compound & space group & functional & result & observed \\
\hline
Pr$_2$Ni$_2$Br & P6$_3$/mmc, #194 & r²SCAN+rVV10 & calculated density 6.82 g cm⁻³; E$_{hull}$ (compound itself excluded from the hull) -57 meV per atom; Fermi-level density of states 0.85 per eV per atom & - \\
NaLaSiO$_4$ & Pnma, #62 & r2SCAN meta-GGA & calculated density 4.53 g cm⁻³; E$_{hull}$ (compound itself excluded from the hull) 2 meV per atom; cohesive energy per atom 6.16 eV per atom & - \\
Sn$_2$O$_3$ & R$\bar{3}$, #148 & r²SCAN+rVV10 & calculated density 5.64 g cm⁻³; E$_{hull}$ (compound itself excluded from the hull) 85 meV per atom; cohesive energy per atom 4.77 eV per atom & - \\
B$_3$S$_4$I & P3$_1$21, #152 & r2SCAN meta-GGA & calculated density 1.83 g cm⁻³; E$_{hull}$ (compound itself excluded from the hull) 12 meV per atom; cohesive energy per atom 4.39 eV per atom & - \\
brannerite-type CuV$_2$O$_6$ & C2/m, #12 & r²SCAN+U+rVV10 & calculated density 4.54 g cm⁻³; E$_{hull}$ (compound itself excluded from the hull) -16 meV per atom & - \\
MgHfN$_2$ & I4$_1$/amd, #141 & r2SCAN meta-GGA & calculated density 8.59 g cm⁻³; E$_{hull}$ (compound itself excluded from the hull) -158 meV per atom; cohesive energy per atom 6.09 eV per atom & - \\
CeBiHf$_6$Si$_8$O$_{32}$ & Cm, #8 & r2SCAN meta-GGA & calculated density 6.66 g cm⁻³; E$_{hull}$ (compound itself excluded from the hull) 42 meV per atom; cohesive energy per atom 6.83 eV per atom & - \\
Mn5FeCr6N12 & P4/mmm & r2SCAN meta-GGA & calculated density 6.23 g cm⁻³; cohesive energy per atom 4.79 eV per atom; Fermi-level density of states 0.21 per eV per atom & - \\
Ac4Al3CrO12 & P4/mmm & r2SCAN meta-GGA & calculated density 8.75 g cm⁻³; E$_{hull}$ (compound itself excluded from the hull) 1 meV per atom; cohesive energy per atom 6.61 eV per atom & - \\
Li$_2$TaNbO$_6$ & R3, #146 & r2SCAN meta-GGA & calculated density 6.05 g cm⁻³; E$_{hull}$ (compound itself excluded from the hull) 2 meV per atom; cohesive energy per atom 6.33 eV per atom & - \\
Cr$_3$B$_2$ & Cmmm, #65 & r2SCAN meta-GGA & calculated density 6.46 g cm⁻³; E$_{hull}$ (compound itself excluded from the hull) 75 meV per atom; cohesive energy per atom 4.83 eV per atom; Fermi-level density of states 0.48 per eV per atom & Cr3B2 (phase not stated): density = 6.13 g/cm³ (pycnometry) \\
Pt2Nb4N3 & P-3m1 & r2SCAN meta-GGA & calculated density 11.77 g cm⁻³; E$_{hull}$ (compound itself excluded from the hull) 221 meV per atom; cohesive energy per atom 6.65 eV per atom; Fermi-level density of states 0.66 per eV per atom & - \\
LaCuAl3 & P4/nmm & r2SCAN meta-GGA & calculated density 4.79 g cm⁻³; E$_{hull}$ (compound itself excluded from the hull) 170 meV per atom; cohesive energy per atom 4.06 eV per atom; Fermi-level density of states 0.37 per eV per atom & - \\
K$_4$Hg$_2$PoSe & R$\bar{3}$m, #166 & r²SCAN+rVV10 & calculated density 5.31 g cm⁻³; E$_{hull}$ (compound itself excluded from the hull) 20 meV per atom; cohesive energy per atom 2.16 eV per atom & - \\
BaSc2Se4 & Pnma & r2SCAN meta-GGA & calculated density 4.96 g cm⁻³; E$_{hull}$ (compound itself excluded from the hull) -37 meV per atom; cohesive energy per atom 5.01 eV per atom & - \\
Zr3SiS4 & R-3m & r2SCAN meta-GGA & calculated density 3.89 g cm⁻³; E$_{hull}$ (compound itself excluded from the hull) 180 meV per atom; cohesive energy per atom 5.69 eV per atom; Fermi-level density of states 0.11 per eV per atom & - \\
Li$_4$Ta$_4$O$_9$ & P$\bar{3}$1m, #162 & r2SCAN meta-GGA & calculated density 8.76 g cm⁻³; E$_{hull}$ (compound itself excluded from the hull) 45 meV per atom; cohesive energy per atom 6.37 eV per atom & - \\
Li$_4$MgPd$_4$Ga & Cmmm, #65 & r2SCAN meta-GGA & calculated density 6.24 g cm⁻³; E$_{hull}$ (compound itself excluded from the hull) 36 meV per atom; cohesive energy per atom 3.24 eV per atom; Fermi-level density of states 0.24 per eV per atom & - \\
Sc$_6$Ni$_{16}$Si$_7$ & Fm$\bar{3}$m, #225 & r2SCAN meta-GGA & calculated density 6.38 g cm⁻³; E$_{hull}$ (compound itself excluded from the hull) -51 meV per atom; cohesive energy per atom 5.29 eV per atom; Fermi-level density of states 0.66 per eV per atom & - \\
CaFe$_{15}$ScGe$_7$O$_{32}$ & P1, #1 & r²SCAN+U & calculated density 5.23 g cm⁻³ & - \\
Ca4La6IrPd39Al10 & Pmmm & r2SCAN meta-GGA & calculated density 9.27 g cm⁻³; E$_{hull}$ (compound itself excluded from the hull) 46 meV per atom; cohesive energy per atom 4.72 eV per atom; Fermi-level density of states 0.34 per eV per atom & - \\
half-Heusler ScAuSn & F-43m & r2SCAN meta-GGA & calculated density 8.87 g cm⁻³; E$_{hull}$ (compound itself excluded from the hull) -167 meV per atom; cohesive energy per atom 4.42 eV per atom & - \\
ZrGa$_2$Si & Cmcm, #63 & r2SCAN meta-GGA & calculated density 6.08 g cm⁻³; E$_{hull}$ (compound itself excluded from the hull) 79 meV per atom; cohesive energy per atom 4.44 eV per atom; Fermi-level density of states 0.47 per eV per atom & - \\
CuAu3 & I-43m & r2SCAN meta-GGA & calculated density 16.74 g cm⁻³; E$_{hull}$ (compound itself excluded from the hull) 39 meV per atom; cohesive energy per atom 3.54 eV per atom; Fermi-level density of states 0.28 per eV per atom & - \\
Na$_3$Pd$_{13}$Si$_2$ & P4/mmm, #123 & r2SCAN meta-GGA & calculated density 8.89 g cm⁻³; E$_{hull}$ (compound itself excluded from the hull) 99 meV per atom; cohesive energy per atom 3.92 eV per atom; Fermi-level density of states 0.74 per eV per atom & - \\
Ag3Al5S9 & P21 & r²SCAN+rVV10 & calculated density 3.45 g cm⁻³; E$_{hull}$ (compound itself excluded from the hull) 59 meV per atom; cohesive energy per atom 4.24 eV per atom & - \\
Tl$_{13}$Sb$_5$O$_2$ & P$\bar{1}$, #2 & r²SCAN+rVV10 & calculated density 9.48 g cm⁻³; E$_{hull}$ (compound itself excluded from the hull) 19 meV per atom; cohesive energy per atom 2.76 eV per atom; Fermi-level density of states 0.12 per eV per atom & - \\
Rb2TaNbO6 & P4mm & r2SCAN meta-GGA & calculated density 6.60 g cm⁻³; E$_{hull}$ (compound itself excluded from the hull) 27 meV per atom; cohesive energy per atom 6.06 eV per atom & - \\
La$_4$Sc$_4$PS$_{10}$Cl & P1, #1 & r2SCAN meta-GGA & calculated density 4.03 g cm⁻³; E$_{hull}$ (compound itself excluded from the hull) 54 meV per atom; cohesive energy per atom 5.61 eV per atom & - \\
V13S24 & C2/m & r2SCAN meta-GGA & calculated density 2.79 g cm⁻³; E$_{hull}$ (compound itself excluded from the hull) 47 meV per atom; cohesive energy per atom 4.61 eV per atom; Fermi-level density of states 0.22 per eV per atom & - \\
FeNiPt & Pnma & r2SCAN meta-GGA & calculated density 13.38 g cm⁻³; E$_{hull}$ (compound itself excluded from the hull) 47 meV per atom; cohesive energy per atom 5.23 eV per atom; Fermi-level density of states 0.56 per eV per atom & - \\
Ni$_3$GaSb & P$\bar{6}$m2, #187 & r2SCAN meta-GGA & calculated density 8.81 g cm⁻³; E$_{hull}$ (compound itself excluded from the hull) -9 meV per atom; cohesive energy per atom 4.16 eV per atom; Fermi-level density of states 0.46 per eV per atom & Ni3GaSb (ε, hexagonal, P63/mmc): density = 8.56 g/cm³ (calculated from lattice parameters, X-ray density) \\